| Crystal | Space group | Case | Theory | Remark | e²qQ/h of ²⁷Al [MHz] | N↑ − N↓ in the atom's Voronoi cell [electrons] |
|---|---|---|---|---|---|---|
| wurtzite aluminum nitride | P6$_{3}$mc | Sn substituting for Al (Sn$_\text{Al}$), charge 0, spin 1/2, about Cs symmetry, nucleus: Al with 4 N at 1.88 to 1.91 Å, 3.0 Å from the atom with the most spin, mean of 2 alike | DD-PBE0 on HSE06 geometries | this charge is never the stable one | -2.24 | 0.026 |